DFT results

crystal & symmetry & theory & result & measured \\
\hline
At1 O7 Sr3 & #8 & r2SCAN & electron density of states mass 0.38 m_e; effective density of conduction states at 300 K 6e+18 per cm³; distance to the next conduction band of its spin 0.62 eV; distance to the conduction bottom of the other spin 0.11 eV; hole mass 5.0 m_e; hole density of states mass 2.9 m_e & - \\
Bi(AsF6)F2 & P21/m & r²SCAN+rVV10 & electron density of states mass 1.0 m_e; effective density of conduction states at 300 K 2.6e+19 per cm³; distance to the next conduction band 0.57 eV; hole mass 5.5 m_e; hole density of states mass 5.9 m_e; effective density of valence states at 300 K 3.6e+20 per cm³ & - \\
Ni2V4O9 & Cc & r²SCAN+U & electron density of states mass 7.7 m_e; effective density of conduction states at 300 K 5.4e+20 per cm³; distance to the next conduction band of its spin 0.00 eV; distance to the conduction bottom of the other spin 0.97 eV; hole mass 9.7 m_e; hole density of states mass 8.9 m_e & - \\
Si & #12 & r2SCAN & electron density of states mass 1.0 m_e; effective density of conduction states at 300 K 2.6e+19 per cm³; distance to the next conduction band 1.05 eV; hole mass 0.30 m_e; hole density of states mass 0.54 m_e; effective density of valence states at 300 K 9.9e+18 per cm³ & Si (phase not stated): hole mass = 0.16 m_e (smallest effective mass) \\
Cl3 Nd1 O12 & #176 & r2SCAN & electron density of states mass 2.1 m_e; effective density of conduction states at 300 K 7.8e+19 per cm³; distance to the next conduction band 0.00 eV; hole mass 14 m_e; hole density of states mass 12 m_e; effective density of valence states at 300 K 1e+21 per cm³ & - \\
C$_{18}$H$_{8}$CuF$_{4}$N$_{2}$O$_{4}$ & #2 & r²SCAN+rVV10 & electron density of states mass 8.0 m_e; effective density of conduction states at 300 K 5.7e+20 per cm³; distance to the next conduction band of its spin 0.03 eV; distance to the conduction bottom of the other spin 0.50 eV; hole mass 23 m_e; hole density of states mass 6.2 m_e & - \\
F5 Pd1 Rb1 & #74 & r2SCAN & electron density of states mass 5.1 m_e; effective density of conduction states at 300 K 2.9e+20 per cm³; distance to the next conduction band 1.90 eV; hole mass 4.8 m_e; hole density of states mass 7.6 m_e; effective density of valence states at 300 K 5.3e+20 per cm³ & - \\
Mo1 O6 W1 & #14 & r2SCAN & electron density of states mass 1.0 m_e; effective density of conduction states at 300 K 2.5e+19 per cm³; distance to the next conduction band 0.00 eV; hole mass 4.0 m_e; hole density of states mass 8.8 m_e; effective density of valence states at 300 K 6.5e+20 per cm³ & - \\
Ca3 Ga4 O9 & #35 & r2SCAN & electron density of states mass 0.38 m_e; effective density of conduction states at 300 K 5.9e+18 per cm³; distance to the next conduction band 1.46 eV; hole mass 5.9 m_e; hole density of states mass 6.1 m_e; effective density of valence states at 300 K 3.8e+20 per cm³ & - \\
K3Li3MgBr8 & R-3m & r²SCAN+rVV10 & electron density of states mass 0.38 m_e; effective density of conduction states at 300 K 5.9e+18 per cm³; distance to the next conduction band 1.01 eV; hole mass 2.8 m_e; hole density of states mass 7.4 m_e; effective density of valence states at 300 K 5.1e+20 per cm³ & - \\
Ba1 Cu1 S3 Sm1 & #63 & r2SCAN & electron density of states mass 0.66 m_e; effective density of conduction states at 300 K 1.3e+19 per cm³; distance to the next conduction band 0.50 eV; hole mass 1.1 m_e; hole density of states mass 1.2 m_e; effective density of valence states at 300 K 3.2e+19 per cm³ & - \\
C16H26FeSe2Si2 & P-1 & r²SCAN+rVV10 & electron density of states mass 14 m_e; effective density of conduction states at 300 K 1.3e+21 per cm³; distance to the next conduction band 0.00 eV; hole density of states mass 22 m_e; effective density of valence states at 300 K 2.7e+21 per cm³; distance to the next valence band 0.00 eV & - \\
K$_{4}$Er(P$_{3}$O$_{9}$)$_{2}$Cl·3H$_{2}$O & #176 & r2SCAN & electron density of states mass 0.54 m_e; effective density of conduction states at 300 K 1e+19 per cm³; distance to the next conduction band 0.77 eV; hole mass 4.2 m_e; hole density of states mass 8.8 m_e; effective density of valence states at 300 K 6.6e+20 per cm³ & - \\
Cs2 Lu1 P2 S7 & #5 & r²SCAN+rVV10 & electron density of states mass 2.0 m_e; effective density of conduction states at 300 K 7e+19 per cm³; distance to the next conduction band 0.10 eV; hole mass 1.5 m_e; hole density of states mass 2.3 m_e; effective density of valence states at 300 K 8.7e+19 per cm³ & - \\
SrPmAgTe3 & P21/m & r²SCAN+rVV10 & electron density of states mass 0.61 m_e; effective density of conduction states at 300 K 1.2e+19 per cm³; distance to the next conduction band 0.40 eV; hole mass 0.66 m_e; hole density of states mass 1.2 m_e; effective density of valence states at 300 K 3.4e+19 per cm³ & - \\
C1 Cs1 N1 O1 & #46 & r2SCAN & electron density of states mass 0.54 m_e; effective density of conduction states at 300 K 1e+19 per cm³; distance to the next conduction band 1.49 eV; hole mass 7.7 m_e; hole density of states mass 17 m_e; effective density of valence states at 300 K 1.7e+21 per cm³ & - \\
Rb2Cu2HfTe4 & C222 & r²SCAN+rVV10 & electron density of states mass 0.58 m_e; effective density of conduction states at 300 K 1.1e+19 per cm³; distance to the next conduction band 0.41 eV; hole mass 0.84 m_e; hole density of states mass 0.89 m_e; effective density of valence states at 300 K 2.1e+19 per cm³ & - \\
Ag2 Hg1 I2 S1 & #36 & r²SCAN+rVV10 & electron density of states mass 0.27 m_e; effective density of conduction states at 300 K 3.6e+18 per cm³; distance to the next conduction band 1.00 eV; hole mass 1.7 m_e; hole density of states mass 2.1 m_e; effective density of valence states at 300 K 7.7e+19 per cm³ & - \\
I6 Pa1 Pd1 & #12 & r²SCAN+rVV10 & electron density of states mass 6.1 m_e; effective density of conduction states at 300 K 3.7e+20 per cm³; distance to the next conduction band of its spin 0.22 eV; hole mass 1.1 m_e; hole density of states mass 2.9 m_e; effective density of valence states at 300 K 1.3e+20 per cm³ & - \\
Tl4Si5O12 & C2/c & r2SCAN & electron density of states mass 1.9 m_e; effective density of conduction states at 300 K 6.7e+19 per cm³; distance to the next conduction band 0.00 eV; hole mass 4.1 m_e; hole density of states mass 6.3 m_e; effective density of valence states at 300 K 3.9e+20 per cm³ & - \\
Pb3SnTe4 & Pmn21 & r²SCAN+rVV10 & electron density of states mass 1.5 m_e; effective density of conduction states at 300 K 4.8e+19 per cm³; distance to the next conduction band 0.00 eV; hole mass 0.40 m_e; hole density of states mass 1.4 m_e; effective density of valence states at 300 K 4.1e+19 per cm³ & - \\
B1 H1 N2 Sr2 & #62 & r2SCAN & electron density of states mass 2.8 m_e; effective density of conduction states at 300 K 1.2e+20 per cm³; distance to the next conduction band 0.00 eV; hole mass 1.5 m_e; hole density of states mass 1.4 m_e; effective density of valence states at 300 K 4.3e+19 per cm³ & - \\
Tb3CuGeSe7 & P63 & r2SCAN & electron density of states mass 0.85 m_e; effective density of conduction states at 300 K 2e+19 per cm³; distance to the next conduction band 0.45 eV; hole mass 0.93 m_e; hole density of states mass 1.7 m_e; effective density of valence states at 300 K 5.6e+19 per cm³ & - \\
Ca3 N2 & #164 & r2SCAN & electron density of states mass 1.9 m_e; effective density of conduction states at 300 K 6.5e+19 per cm³; distance to the next conduction band 1.58 eV; hole mass 2.4 m_e; hole density of states mass 6.8 m_e; effective density of valence states at 300 K 4.5e+20 per cm³ & - \\
LiZnGaF6 & P42nm & r2SCAN & electron density of states mass 0.55 m_e; effective density of conduction states at 300 K 1e+19 per cm³; distance to the next conduction band 1.64 eV; hole mass 3.1 m_e; hole density of states mass 21 m_e; effective density of valence states at 300 K 2.5e+21 per cm³ & - \\
Pb1 Po1 & #225 & r²SCAN+rVV10 & electron density of states mass 0.30 m_e; effective density of conduction states at 300 K 4.2e+18 per cm³; distance to the next conduction band 0.75 eV; hole mass 0.15 m_e; hole density of states mass 0.53 m_e; effective density of valence states at 300 K 9.8e+18 per cm³ & - \\
Pb2V3O9 & P1 & r²SCAN+U & electron density of states mass 7.0 m_e; effective density of conduction states at 300 K 4.6e+20 per cm³; distance to the next conduction band of its spin 0.08 eV; hole mass 27 m_e; hole density of states mass 9.9 m_e; effective density of valence states at 300 K 7.8e+20 per cm³ & - \\
As4 Cu2 Mg2 Sr3 & #164 & r2SCAN & electron density of states mass 1.5 m_e; effective density of conduction states at 300 K 4.4e+19 per cm³; distance to the next conduction band 0.05 eV; hole mass 0.31 m_e; hole density of states mass 0.85 m_e; effective density of valence states at 300 K 2e+19 per cm³ & - \\
Ac2 K1 Nb1 O6 & #12 & r2SCAN & electron density of states mass 3.1 m_e; effective density of conduction states at 300 K 1.4e+20 per cm³; distance to the next conduction band 0.14 eV; hole mass 5.4 m_e; hole density of states mass 11 m_e; effective density of valence states at 300 K 9.2e+20 per cm³ & - \\
Mn3 O16 P4 V1 & #6 & r²SCAN+U & electron density of states mass 1.8 m_e; effective density of conduction states at 300 K 6e+19 per cm³; distance to the next conduction band of its spin 0.20 eV; distance to the conduction bottom of the other spin 0.23 eV; hole mass 12 m_e; hole density of states mass 6.6 m_e & - \\
Ag1 Gd1 P2 Zn1 & #156 & r2SCAN & electron density of states mass 1.2 m_e; effective density of conduction states at 300 K 3.5e+19 per cm³; distance to the next conduction band of its spin 0.00 eV; hole mass 0.33 m_e; hole density of states mass 0.66 m_e; effective density of valence states at 300 K 1.3e+19 per cm³ & - \\
Cd1 I2 & #166 & r²SCAN+rVV10 & electron density of states mass 2.0 m_e; effective density of conduction states at 300 K 7.3e+19 per cm³; distance to the next conduction band 0.00 eV; hole mass 1.4 m_e; hole density of states mass 5.2 m_e; effective density of valence states at 300 K 3e+20 per cm³ & - \\